Relaxed structures from a DFT study of interstitial N at the Si core of the basal 30° Shockley partial in SiC (P63mc)

They can include metastable forms and reference structures, such as a clean host or a free molecule. Learned potentials proposed many of the starting structures, and made any amorphous part.

The defect in the perfect supercell (C448NSi448, net moment 1 μB), relaxed in r2SCAN:
897
Lattice="18.6574 -20.1532 -1.5388 18.6574 20.1532 1.5388 0 0 12.3107" pbc="T T T"
Si 17.773 -17.652 0.024
C 17.774 -15.75 0.009
Si 15.995 -15.12 0.005
Si 21.331 -15.111 0.011
C 15.994 -13.23 0.004
C 21.326 -13.223 0.006
Si 14.216 -12.598 0.002
Si 19.547 -12.595 0.007
Si 24.88 -12.59 0.005
C 14.215 -10.702 0.002
C 19.546 -10.7 0.004
C 24.877 -10.697 0.003
Si 10.661 -10.077 0
Si 15.992 -10.078 0.002
Si 21.323 -10.076 0.003
Si 26.654 -10.075 0.001
C 10.66 -8.189 0.001
C 15.992 -8.189 0.002
C 21.322 -8.188 0.002
C 26.652 -8.188 -0.002
Si 7.105 -7.556 0
Si 12.437 -7.558 0.001
Si 17.768 -7.558 0.002
Si 23.099 -7.557 0
Si 28.429 -7.558 -0.004
C 7.104 -5.66 0.002
C 12.437 -5.663 0.002
C 17.768 -5.663 0.001
C 23.099 -5.662 -0.002
C 28.428 -5.663 -0.007
Si 5.325 -5.035 0.001
Si 10.661 -5.039 0.002
Si 15.992 -5.04 0.001
Si 21.322 -5.039 -0.001
Si 26.652 -5.039 -0.005
Si 31.981 -5.043 -0.011
C 10.662 -3.15 0.004
C 15.992 -3.152 0.002
C 21.322 -3.151 -0.001
C 26.651 -3.151 -0.005
C 31.98 -3.153 -0.013
C 5.318 -3.143 0.007
Si 3.532 -2.508 0.013
Si 8.885 -2.519 0.005
Si 14.216 -2.521 0.003
Si 19.546 -2.52 0
Si 24.875 -2.52 -0.003
Si 30.203 -2.521 -0.008
C 3.541 -0.606 0.039
C 8.891 -0.623 0.008
C 14.218 -0.626 0.003
C 19.546 -0.626 0
C 24.875 -0.625 -0.003
C 30.202 -0.627 -0.005
Si 5.337 0.007 0.015
Si 10.667 -0.001 0.005
Si 15.994 -0.003 0.002
Si 21.323 -0.002 -0.001
C 18.595 16.87 1.431
C 15.105 -15.738 1.544
C 13.326 -13.227 1.54
C 18.657 -13.223 1.546
C 23.994 -13.215 1.548
Si 16.88 -12.593 1.543
Si 22.214 -12.591 1.546
C 11.549 -10.701 1.539
C 16.88 -10.699 1.542
C 22.212 -10.697 1.543
Si 13.326 -10.077 1.54
Si 18.657 -10.076 1.542
Si 23.989 -10.075 1.542
C 7.995 -8.188 1.538
C 13.326 -8.188 1.54
C 18.657 -8.188 1.541
C 23.987 -8.187 1.539
C 29.317 -8.189 1.534
Si 9.772 -7.557 1.54
Si 15.103 -7.558 1.541
Si 20.434 -7.557 1.54
Si 25.764 -7.557 1.537
C 9.772 -5.663 1.541
C 15.103 -5.663 1.54
C 20.434 -5.663 1.539
C 25.763 -5.662 1.535
C 31.093 -5.665 1.529
Si 7.994 -5.038 1.541
Si 13.326 -5.04 1.541
Si 18.657 -5.04 1.54
Si 23.987 -5.039 1.537
Si 29.317 -5.04 1.531
C 13.328 -3.151 1.541
C 18.657 -3.151 1.539
C 23.987 -3.151 1.536
C 29.316 -3.152 1.531
C 7.996 -3.149 1.543
Si 6.218 -2.516 1.545
Si 11.551 -2.52 1.543
Si 16.881 -2.521 1.54
Si 22.21 -2.52 1.537
Si 27.54 -2.52 1.533
Si 32.871 -2.522 1.526
C 11.554 -0.625 1.544
C 16.882 -0.626 1.54
C 22.21 -0.626 1.537
C 27.539 -0.625 1.535
C 32.877 -0.627 1.531
Si 8.007 0.003 1.547
Si 13.33 -0.002 1.542
Si 18.658 -0.003 1.539
Si 23.987 -0.002 1.536
Si 29.316 -0.002 1.533
Si 34.66 -0.006 1.518
C 8.006 1.893 1.548
C 13.331 1.886 1.541
C 18.659 1.886 1.538
C 23.988 1.887 1.536
C 29.317 1.887 1.535
C 34.652 1.882 1.539
Si 9.781 2.521 1.544
Si 15.107 2.517 1.54
Si 20.435 2.517 1.537
Si 25.764 2.518 1.536
Si 31.095 2.517 1.536
C 9.779 4.415 1.543
C 15.106 4.411 1.538
C 20.435 4.411 1.536
C 25.765 4.413 1.537
C 31.095 4.413 1.539
Si 8.003 5.042 1.544
Si 13.329 5.035 1.54
Si 18.658 5.034 1.537
Si 23.988 5.036 1.536
Si 29.318 5.037 1.538
C 7.999 6.93 1.542
C 13.327 6.923 1.538
C 18.658 6.921 1.536
C 23.988 6.924 1.536
C 29.319 6.926 1.538
Si 11.551 7.556 1.539
Si 16.88 7.551 1.536
Si 22.211 7.554 1.536
Si 27.541 7.557 1.538
C 16.878 9.444 1.533
C 22.211 9.448 1.534
C 11.548 9.45 1.537
C 27.541 9.452 1.538
Si 13.325 10.072 1.535
Si 18.656 10.066 1.532
Si 23.987 10.074 1.536
C 13.324 11.96 1.532
C 18.653 11.952 1.526
C 23.987 11.963 1.536
Si 15.101 12.587 1.529
Si 20.434 12.58 1.531
C 15.1 14.483 1.525
C 20.428 14.471 1.53
Si 18.627 15.032 1.485
Si 16.852 17.598 1.496
C 18.647 -18.176 1.611
Si 20.449 -17.599 1.57
C 20.441 -15.715 1.557
Si 18.657 -15.11 1.553
C 6.231 -0.619 1.554
Si 2.856 0.114 1.645
C 2.731 1.974 1.573
Si 4.489 2.57 1.558
C 4.467 4.449 1.55
Si 18.648 -20.034 1.741
C 1.149 -0.3 1.984
N 19.238 19.057 2.552
Si 19.476 17.439 2.954
Si 17.753 -17.581 3.123
C 17.76 -15.703 3.105
Si 15.985 -15.101 3.087
Si 21.328 -15.103 3.094
C 15.987 -13.217 3.082
C 21.326 -13.218 3.088
Si 14.212 -12.591 3.08
Si 19.547 -12.591 3.085
Si 24.88 -12.589 3.086
C 14.213 -10.698 3.079
C 19.546 -10.698 3.082
C 24.877 -10.696 3.082
Si 10.66 -10.077 3.078
Si 15.991 -10.076 3.08
Si 21.323 -10.075 3.082
Si 26.654 -10.075 3.079
C 10.661 -8.189 3.078
C 15.991 -8.188 3.08
C 21.322 -8.187 3.08
C 26.652 -8.187 3.076
Si 7.106 -7.557 3.077
Si 12.438 -7.558 3.079
Si 17.768 -7.557 3.08
Si 23.099 -7.556 3.078
Si 28.429 -7.558 3.073
C 7.106 -5.663 3.079
C 12.438 -5.663 3.08
C 17.769 -5.663 3.079
C 23.098 -5.662 3.076
C 28.428 -5.664 3.07
Si 5.33 -5.037 3.078
Si 10.661 -5.039 3.08
Si 15.992 -5.04 3.079
Si 21.322 -5.039 3.077
Si 26.651 -5.039 3.073
Si 31.982 -5.041 3.066
C 10.663 -3.151 3.081
C 15.992 -3.151 3.079
C 21.322 -3.151 3.076
C 26.651 -3.151 3.072
C 31.982 -3.152 3.065
C 5.328 -3.149 3.08
Si 3.55 -2.508 3.079
Si 8.887 -2.519 3.083
Si 14.216 -2.521 3.08
Si 19.545 -2.52 3.078
Si 24.875 -2.52 3.074
Si 30.205 -2.52 3.069
C 8.894 -0.623 3.087
C 14.218 -0.626 3.081
C 19.546 -0.626 3.077
C 24.875 -0.625 3.074
C 30.206 -0.625 3.07
C 35.571 -0.606 3.069
Si 5.396 0.01 3.122
Si 10.669 0 3.084
Si 15.994 -0.003 3.079
Si 21.322 -0.002 3.076
Si 26.651 -0.001 3.073
Si 31.984 -0.001 3.068
C 5.358 1.903 3.097
C 10.668 1.889 3.084
C 15.994 1.886 3.078
C 21.323 1.886 3.076
C 26.652 1.888 3.074
C 31.984 1.888 3.075
Si 7.128 2.529 3.093
Si 12.444 2.518 3.081
Si 17.771 2.516 3.077
Si 23.099 2.518 3.075
Si 28.429 2.519 3.074
Si 33.761 2.519 3.08
C 7.119 4.423 3.087
C 12.442 4.413 3.079
C 17.77 4.411 3.076
C 23.1 4.412 3.075
C 28.43 4.413 3.076
Si 10.666 5.038 3.081
Si 15.994 5.034 3.077
Si 21.323 5.035 3.075
Si 26.653 5.037 3.076
Si 31.984 5.037 3.078
Si 5.345 5.055 3.091
C 10.663 6.927 3.079
C 15.992 6.922 3.075
C 21.323 6.923 3.075
C 26.653 6.926 3.076
Si 8.887 7.56 3.081
Si 14.215 7.553 3.076
Si 19.546 7.552 3.074
Si 24.876 7.556 3.075
Si 30.207 7.557 3.078
C 14.213 9.447 3.074
C 19.546 9.445 3.072
C 8.884 9.454 3.079
C 24.876 9.451 3.075
Si 10.661 10.075 3.076
Si 15.99 10.068 3.072
Si 21.322 10.069 3.074
Si 26.652 10.076 3.076
C 15.987 11.955 3.069
C 21.322 11.957 3.073
Si 12.437 12.593 3.071
Si 17.764 12.579 3.07
Si 23.099 12.592 3.075
C 17.763 14.469 3.063
C 23.098 14.487 3.077
Si 15.991 15.107 3.064
Si 21.321 15.1 3.074
C 15.992 17.001 3.062
C 21.302 16.995 3.076
C 3.653 -0.613 3.158
C 18.653 -18.251 4.642
Si 20.434 -17.627 4.637
C 15.099 -15.734 4.623
C 20.434 -15.731 4.63
Si 18.657 -15.099 4.636
C 13.325 -13.225 4.618
C 18.659 -13.215 4.628
C 23.991 -13.223 4.624
Si 16.879 -12.59 4.622
Si 22.214 -12.591 4.626
C 11.548 -10.7 4.617
C 16.88 -10.698 4.62
C 22.212 -10.697 4.622
Si 13.325 -10.076 4.618
Si 18.657 -10.076 4.621
Si 23.988 -10.074 4.62
C 7.995 -8.189 4.616
C 13.326 -8.188 4.619
C 18.657 -8.188 4.619
C 23.987 -8.187 4.617
C 29.317 -8.189 4.612
Si 9.772 -7.558 4.617
Si 15.103 -7.558 4.619
Si 20.434 -7.557 4.618
Si 25.764 -7.557 4.614
C 9.773 -5.664 4.619
C 15.103 -5.663 4.618
C 20.434 -5.663 4.617
C 25.763 -5.663 4.612
C 31.092 -5.665 4.605
Si 7.996 -5.039 4.618
Si 13.327 -5.04 4.619
Si 18.657 -5.04 4.617
Si 23.986 -5.039 4.614
Si 29.316 -5.04 4.608
C 8 -3.151 4.621
C 13.328 -3.152 4.619
C 18.657 -3.151 4.617
C 23.986 -3.151 4.613
C 29.315 -3.151 4.607
Si 6.225 -2.518 4.623
Si 11.552 -2.52 4.621
Si 16.881 -2.521 4.618
Si 22.21 -2.52 4.615
Si 27.539 -2.52 4.61
Si 32.875 -2.52 4.601
C 11.555 -0.625 4.623
C 16.882 -0.626 4.618
C 22.21 -0.626 4.615
C 27.539 -0.625 4.611
C 32.874 -0.623 4.605
Si 8.023 0.002 4.637
Si 13.331 -0.002 4.62
Si 18.658 -0.003 4.617
Si 23.986 -0.001 4.613
Si 29.315 -0.001 4.608
Si 34.649 0.006 4.61
C 2.675 1.898 4.639
C 8.011 1.892 4.63
C 13.331 1.887 4.62
C 18.659 1.886 4.616
C 23.987 1.887 4.614
C 29.317 1.888 4.612
C 34.647 1.898 4.624
Si 4.456 2.528 4.632
Si 9.784 2.522 4.625
Si 15.107 2.517 4.618
Si 20.435 2.517 4.615
Si 25.764 2.519 4.613
Si 31.093 2.519 4.613
C 4.449 4.423 4.626
C 9.78 4.416 4.622
C 15.106 4.411 4.616
C 20.435 4.411 4.614
C 25.765 4.413 4.614
C 31.095 4.414 4.616
Si 8.004 5.043 4.625
Si 13.329 5.036 4.618
Si 18.658 5.034 4.614
Si 23.988 5.036 4.614
Si 29.318 5.038 4.615
C 7.999 6.93 4.622
C 13.328 6.924 4.616
C 18.658 6.922 4.613
C 23.988 6.925 4.614
C 29.318 6.927 4.616
Si 11.551 7.557 4.617
Si 16.881 7.552 4.613
Si 22.212 7.554 4.614
Si 27.541 7.557 4.615
C 16.88 9.446 4.611
C 22.211 9.448 4.613
C 11.549 9.451 4.615
C 27.541 9.452 4.615
Si 13.326 10.073 4.612
Si 18.657 10.068 4.611
Si 23.988 10.075 4.614
C 13.325 11.962 4.609
C 18.656 11.955 4.609
C 23.987 11.964 4.615
Si 15.102 12.591 4.607
Si 20.433 12.588 4.612
C 15.101 14.486 4.603
C 20.433 14.482 4.613
Si 18.654 15.097 4.606
C 18.664 16.992 4.589
Si 16.899 17.643 4.591
Si 18.655 -20.145 4.663
C 0.906 -0.614 4.719
C 6.261 -0.622 4.651
Si 2.69 0.007 4.66
C 28.427 -5.664 6.147
Si 26.651 -5.039 6.15
Si 31.98 -5.041 6.142
C 26.65 -3.151 6.149
C 31.98 -3.152 6.138
Si 30.203 -2.521 6.144
C 30.202 -0.625 6.146
C 35.535 -0.622 6.149
Si 26.649 -0.001 6.149
Si 31.978 -0.001 6.144
C 19.547 9.446 6.149
Si 15.991 10.07 6.149
C 15.99 11.959 6.146
Si 12.436 12.594 6.148
Si 17.766 12.588 6.146
C 17.765 14.482 6.142
Si 15.991 15.115 6.139
C 15.996 17.007 6.131
Si 19.547 17.644 6.139
Si 17.762 -17.624 6.172
C 17.766 -15.732 6.17
Si 15.989 -15.111 6.162
Si 21.324 -15.113 6.168
C 15.991 -13.224 6.16
C 21.324 -13.225 6.165
Si 14.214 -12.594 6.158
Si 19.547 -12.592 6.166
Si 24.879 -12.594 6.162
C 14.214 -10.7 6.157
C 19.546 -10.698 6.162
C 24.877 -10.699 6.159
Si 10.66 -10.077 6.156
Si 15.991 -10.077 6.159
Si 21.323 -10.075 6.161
Si 26.653 -10.076 6.156
C 10.661 -8.189 6.157
C 15.991 -8.188 6.158
C 21.322 -8.187 6.158
C 26.652 -8.188 6.153
Si 7.107 -7.557 6.155
Si 12.438 -7.558 6.157
Si 17.768 -7.557 6.158
Si 23.099 -7.556 6.156
Si 28.428 -7.558 6.15
C 7.107 -5.663 6.157
C 12.438 -5.664 6.158
C 17.768 -5.663 6.157
C 23.098 -5.662 6.154
Si 5.33 -5.038 6.156
Si 10.662 -5.04 6.158
Si 15.992 -5.04 6.157
Si 21.322 -5.039 6.155
C 10.664 -3.152 6.16
C 15.993 -3.152 6.157
C 21.322 -3.151 6.154
C 5.333 -3.149 6.16
Si 3.557 -2.516 6.16
Si 8.889 -2.519 6.162
Si 14.216 -2.521 6.158
Si 19.545 -2.52 6.155
Si 24.874 -2.52 6.151
C 3.573 -0.622 6.188
C 8.901 -0.625 6.172
C 14.218 -0.626 6.159
C 19.546 -0.626 6.155
C 24.873 -0.625 6.151
Si 5.348 0.002 6.177
Si 10.673 -0.001 6.165
Si 15.994 -0.003 6.157
Si 21.323 -0.002 6.154
C 5.34 1.891 6.171
C 10.67 1.888 6.163
C 15.995 1.886 6.156
C 21.323 1.886 6.154
C 26.651 1.888 6.151
C 31.978 1.888 6.152
Si 7.117 2.522 6.166
Si 12.444 2.518 6.16
Si 17.771 2.516 6.155
Si 23.1 2.518 6.153
Si 28.427 2.519 6.151
Si 33.752 2.524 6.158
C 7.112 4.417 6.162
C 12.442 4.413 6.157
C 17.77 4.41 6.154
C 23.1 4.412 6.153
C 28.429 4.414 6.153
Si 5.335 5.042 6.166
Si 10.666 5.038 6.16
Si 15.994 5.034 6.154
Si 21.323 5.035 6.153
Si 26.653 5.037 6.153
Si 31.98 5.04 6.157
C 10.663 6.927 6.157
C 15.992 6.922 6.153
C 21.323 6.923 6.152
C 26.653 6.926 6.154
Si 8.887 7.559 6.159
Si 14.216 7.554 6.154
Si 19.547 7.552 6.152
Si 24.876 7.557 6.153
Si 30.205 7.558 6.156
C 14.214 9.449 6.151
C 8.885 9.453 6.157
C 24.876 9.451 6.153
Si 10.661 10.075 6.154
Si 21.323 10.072 6.151
Si 26.653 10.076 6.154
C 21.322 11.961 6.151
Si 23.098 12.596 6.153
C 23.098 14.492 6.155
Si 21.32 15.118 6.151
C 21.323 17.013 6.155
C 18.652 -18.268 7.703
Si 20.433 -17.637 7.71
C 15.101 -15.738 7.699
C 20.435 -15.742 7.707
Si 18.658 -15.119 7.709
C 13.326 -13.227 7.696
C 18.658 -13.229 7.704
C 23.99 -13.225 7.701
Si 16.881 -12.597 7.7
Si 22.213 -12.596 7.703
C 11.549 -10.701 7.695
C 16.881 -10.702 7.698
C 22.212 -10.7 7.699
Si 13.326 -10.078 7.696
Si 18.657 -10.077 7.699
Si 23.988 -10.075 7.697
C 7.995 -8.189 7.694
C 13.326 -8.189 7.697
C 18.657 -8.188 7.697
C 23.987 -8.187 7.694
C 29.316 -8.19 7.689
Si 9.772 -7.558 7.695
Si 15.103 -7.558 7.697
Si 20.434 -7.557 7.696
Si 25.764 -7.557 7.692
C 9.772 -5.663 7.697
C 15.103 -5.664 7.696
C 20.434 -5.663 7.694
C 25.763 -5.663 7.69
C 31.089 -5.667 7.68
Si 7.995 -5.039 7.696
Si 13.327 -5.04 7.697
Si 18.657 -5.04 7.695
Si 23.987 -5.039 7.692
Si 29.314 -5.041 7.684
C 7.997 -3.15 7.699
C 13.328 -3.152 7.697
C 18.657 -3.151 7.695
C 23.986 -3.15 7.691
C 29.312 -3.152 7.682
Si 6.221 -2.518 7.702
Si 11.552 -2.52 7.699
Si 16.881 -2.521 7.696
Si 22.21 -2.52 7.693
Si 27.537 -2.52 7.686
Si 32.864 -2.523 7.677
C 0.891 -0.63 7.697
C 6.228 -0.623 7.714
C 11.557 -0.626 7.703
C 16.882 -0.626 7.696
C 22.21 -0.626 7.693
C 27.535 -0.625 7.687
C 32.859 -0.627 7.68
Si 2.668 -0.002 7.716
Si 8.004 0 7.707
Si 13.332 -0.002 7.699
Si 18.659 -0.003 7.694
Si 23.987 -0.002 7.691
Si 29.309 -0.001 7.684
Si 34.633 -0.001 7.678
C 2.667 1.888 7.711
C 8.002 1.889 7.705
C 13.332 1.886 7.698
C 18.659 1.886 7.694
C 23.988 1.887 7.691
C 29.314 1.888 7.689
C 34.643 1.89 7.694
Si 4.446 2.52 7.708
Si 9.779 2.519 7.701
Si 15.107 2.517 7.695
Si 20.435 2.517 7.693
Si 25.764 2.518 7.691
Si 31.09 2.52 7.69
C 4.444 4.415 7.704
C 9.776 4.414 7.698
C 15.106 4.411 7.694
C 20.435 4.411 7.692
C 25.765 4.413 7.692
C 31.093 4.415 7.695
Si 8 5.039 7.701
Si 13.33 5.036 7.695
Si 18.659 5.034 7.692
Si 23.988 5.036 7.692
Si 29.317 5.038 7.693
C 7.998 6.928 7.699
C 13.328 6.924 7.693
C 18.658 6.921 7.69
C 23.988 6.925 7.692
C 29.317 6.927 7.694
Si 11.552 7.557 7.695
Si 16.881 7.553 7.691
Si 22.212 7.555 7.691
Si 27.541 7.557 7.693
C 16.881 9.447 7.688
C 22.212 9.449 7.69
C 11.55 9.451 7.692
C 27.541 9.452 7.694
Si 13.326 10.073 7.69
Si 18.658 10.069 7.687
Si 23.988 10.075 7.691
C 13.325 11.961 7.686
C 18.657 11.957 7.683
C 23.987 11.964 7.692
Si 15.101 12.591 7.683
Si 20.433 12.593 7.688
C 15.099 14.487 7.676
C 20.432 14.49 7.687
Si 18.653 15.11 7.678
C 18.653 16.998 7.671
Si 16.878 17.632 7.676
Si 17.769 -17.656 9.25
Si 15.993 -15.123 9.24
Si 21.323 -15.12 9.247
C 15.994 -13.232 9.238
C 21.324 -13.229 9.242
Si 14.216 -12.598 9.235
Si 19.547 -12.597 9.241
Si 24.88 -12.591 9.236
C 14.216 -10.703 9.235
C 19.546 -10.702 9.238
C 24.878 -10.697 9.235
Si 10.661 -10.078 9.234
Si 15.992 -10.078 9.236
Si 21.323 -10.076 9.237
Si 26.654 -10.076 9.233
C 10.66 -8.189 9.234
C 15.992 -8.19 9.236
C 21.322 -8.188 9.235
C 26.652 -8.188 9.231
Si 7.106 -7.557 9.233
Si 12.437 -7.558 9.235
Si 17.768 -7.558 9.236
Si 23.099 -7.557 9.233
Si 28.429 -7.558 9.228
C 7.106 -5.662 9.235
C 12.438 -5.663 9.235
C 17.768 -5.663 9.234
C 23.099 -5.662 9.231
C 28.428 -5.664 9.225
Si 5.328 -5.039 9.234
Si 10.661 -5.039 9.236
Si 15.992 -5.04 9.235
Si 21.322 -5.039 9.233
Si 26.651 -5.039 9.228
Si 31.975 -5.045 9.217
C 10.662 -3.151 9.238
C 15.993 -3.152 9.235
C 21.322 -3.151 9.232
C 26.651 -3.151 9.227
C 31.97 -3.157 9.212
C 5.328 -3.149 9.238
Si 3.55 -2.52 9.237
Si 8.885 -2.519 9.24
Si 14.216 -2.521 9.236
Si 19.546 -2.52 9.233
Si 24.875 -2.52 9.23
Si 30.197 -2.522 9.22
C 8.89 -0.625 9.244
C 14.219 -0.626 9.237
C 19.546 -0.626 9.233
C 24.874 -0.625 9.23
C 30.189 -0.627 9.22
C 35.519 -0.631 9.206
Si 5.332 0 9.249
Si 10.666 -0.002 9.24
Si 15.995 -0.003 9.235
Si 21.323 -0.002 9.232
Si 26.65 -0.002 9.228
Si 31.96 -0.002 9.214
Si 37.299 -0.005 9.191
C 5.333 1.889 9.247
C 10.667 1.887 9.239
C 15.995 1.886 9.234
C 21.323 1.886 9.231
C 26.652 1.887 9.23
C 31.977 1.888 9.228
Si 7.112 2.52 9.242
Si 12.443 2.518 9.236
Si 17.771 2.516 9.232
Si 23.1 2.517 9.23
Si 28.428 2.518 9.23
Si 33.754 2.521 9.231
C 7.11 4.415 9.24
C 12.441 4.412 9.234
C 17.77 4.41 9.231
C 23.1 4.412 9.231
C 28.429 4.413 9.232
Si 5.333 5.039 9.242
Si 10.665 5.037 9.236
Si 15.994 5.034 9.232
Si 21.324 5.034 9.23
Si 26.653 5.037 9.231
Si 31.982 5.038 9.235
C 10.663 6.926 9.234
C 15.992 6.922 9.23
C 21.324 6.922 9.23
C 26.653 6.926 9.232
Si 8.887 7.558 9.236
Si 14.216 7.554 9.231
Si 19.547 7.551 9.228
Si 24.876 7.556 9.231
Si 30.206 7.557 9.234
C 14.214 9.448 9.229
C 19.547 9.444 9.225
C 8.884 9.453 9.233
C 24.876 9.451 9.231
Si 10.661 10.075 9.231
Si 15.991 10.069 9.226
Si 21.323 10.072 9.228
Si 26.653 10.076 9.232
C 15.989 11.956 9.222
C 21.322 11.961 9.227
Si 12.435 12.592 9.224
Si 17.765 12.585 9.219
Si 23.098 12.595 9.23
C 17.762 14.478 9.21
C 23.097 14.491 9.232
Si 15.985 15.106 9.214
Si 21.319 15.113 9.229
C 15.982 16.995 9.209
C 21.32 17.003 9.232
Si 19.539 17.627 9.214
C 17.773 -15.756 9.251
C 3.555 -0.625 9.257
Si 32.854 -2.528 10.748
C 0.869 -0.649 10.678
C 32.832 -0.632 10.743
Si 34.592 -0.007 10.725
C 15.091 14.477 10.75
Si 18.645 15.095 10.748
C 18.641 16.982 10.735
Si 16.866 17.623 10.746
C 18.67 -18.344 10.806
Si 20.448 -17.654 10.797
C 20.434 -15.751 10.787
C 15.103 -15.744 10.777
Si 18.661 -15.12 10.786
C 13.327 -13.229 10.774
C 18.659 -13.23 10.78
C 23.993 -13.217 10.775
Si 16.882 -12.598 10.777
Si 22.214 -12.593 10.778
C 11.55 -10.702 10.772
C 16.881 -10.703 10.775
C 22.212 -10.699 10.775
Si 13.327 -10.079 10.773
Si 18.657 -10.078 10.776
Si 23.989 -10.075 10.774
C 7.994 -8.188 10.772
C 13.326 -8.19 10.774
C 18.657 -8.189 10.774
C 23.987 -8.187 10.772
C 29.317 -8.19 10.767
Si 9.771 -7.557 10.773
Si 15.103 -7.558 10.774
Si 20.434 -7.557 10.773
Si 25.764 -7.557 10.77
C 9.771 -5.662 10.774
C 15.103 -5.664 10.774
C 20.434 -5.663 10.772
C 25.764 -5.662 10.768
C 31.092 -5.666 10.761
Si 7.994 -5.038 10.774
Si 13.326 -5.04 10.774
Si 18.657 -5.04 10.773
Si 23.987 -5.039 10.77
Si 29.316 -5.04 10.764
C 13.328 -3.151 10.775
C 18.657 -3.151 10.772
C 23.987 -3.151 10.769
C 29.315 -3.152 10.763
C 7.993 -3.149 10.778
Si 6.214 -2.518 10.781
Si 11.551 -2.52 10.776
Si 16.881 -2.521 10.773
Si 22.21 -2.52 10.771
Si 27.539 -2.52 10.766
C 6.221 -0.621 10.787
C 11.554 -0.625 10.778
C 16.882 -0.626 10.773
C 22.211 -0.626 10.77
C 27.538 -0.626 10.768
Si 2.645 -0.006 10.79
Si 8 0 10.782
Si 13.331 -0.002 10.775
Si 18.659 -0.003 10.772
Si 23.987 -0.002 10.769
Si 29.313 -0.002 10.765
C 2.664 1.882 10.788
C 8.003 1.889 10.779
C 13.331 1.886 10.774
C 18.659 1.886 10.771
C 23.988 1.887 10.769
C 29.316 1.887 10.768
C 34.641 1.883 10.767
Si 4.446 2.519 10.787
Si 9.779 2.519 10.777
Si 15.107 2.517 10.773
Si 20.435 2.517 10.77
Si 25.764 2.518 10.769
Si 31.093 2.517 10.769
C 4.444 4.415 10.784
C 9.777 4.414 10.775
C 15.106 4.411 10.771
C 20.435 4.411 10.77
C 25.765 4.413 10.77
C 31.095 4.412 10.773
Si 8.001 5.04 10.776
Si 13.329 5.035 10.772
Si 18.659 5.033 10.77
Si 23.988 5.036 10.77
Si 29.318 5.037 10.771
C 7.999 6.928 10.775
C 13.327 6.923 10.77
C 18.658 6.921 10.768
C 23.988 6.924 10.77
C 29.318 6.926 10.772
Si 11.551 7.556 10.772
Si 16.881 7.551 10.768
Si 22.212 7.554 10.768
Si 27.541 7.557 10.771
C 11.548 9.45 10.77
C 16.879 9.444 10.765
C 22.211 9.448 10.767
C 27.541 9.452 10.771
Si 13.324 10.071 10.767
Si 18.658 10.063 10.762
Si 23.987 10.075 10.769
C 18.657 11.947 10.755
C 13.321 11.959 10.763
C 23.987 11.964 10.769
Si 15.097 12.585 10.759
Si 20.431 12.588 10.765
C 20.428 14.485 10.765
Si 37.202 -0.086 12.131
C 35.448 -0.651 12.235
Si 26.651 -0.001 12.307
Si 31.979 -0.005 12.301
C 5.343 1.898 12.325
C 10.667 1.888 12.315
C 15.995 1.886 12.311
C 21.323 1.886 12.309
C 26.652 1.887 12.308
C 31.983 1.884 12.308
Si 7.119 2.524 12.318
Si 12.443 2.518 12.313
Si 17.771 2.516 12.31
Si 23.1 2.517 12.308
Si 28.429 2.518 12.308
Si 33.76 2.514 12.311
C 7.116 4.419 12.316
C 12.441 4.412 12.312
C 17.77 4.41 12.309
C 23.1 4.412 12.308
C 28.43 4.413 12.309
Si 10.665 5.038 12.313
Si 15.993 5.034 12.309
Si 21.323 5.035 12.308
Si 26.653 5.037 12.309
Si 31.984 5.035 12.312
Si 5.342 5.051 12.316
C 10.663 6.926 12.312
C 15.992 6.921 12.308
C 21.323 6.923 12.307
C 26.653 6.926 12.309
Si 8.887 7.559 12.313
Si 14.214 7.552 12.309
Si 19.546 7.551 12.307
Si 24.876 7.556 12.308
Si 30.207 7.556 12.311
C 14.211 9.444 12.306
C 19.546 9.444 12.304
C 8.884 9.453 12.311
C 24.876 9.451 12.308
Si 10.661 10.075 12.309
Si 15.987 10.063 12.304
Si 21.322 10.069 12.305
Si 26.652 10.076 12.31
C 15.981 11.947 12.299
C 21.322 11.956 12.303
Si 12.436 12.592 12.303
Si 17.757 12.562 12.287
Si 23.098 12.594 12.308
C 17.744 14.437 12.266
C 23.096 14.49 12.31
Si 15.979 15.094 12.284
Si 21.317 15.109 12.308
C 15.965 16.982 12.274
C 21.315 17.003 12.312
Si 19.526 17.599 12.271
